formula & symmetry & case & functional & distance from Li to its nearest atom (in the bulk, charge +1) [Å] & Löwdin charge of Li (in the bulk, charge +1) [e] \\
\hline
boron arsenide & F$\bar{4}$3m, #216 & Li_i at the B-terminated core of the 90° Shockley partial, Burgers vector 1/6⟨112⟩, line along ⟨110⟩, glide plane (111), core structure: glide set, with the double-period reconstruction, one defect per 13.5 Å of line & r2SCAN & 2.12 & 0.77 \\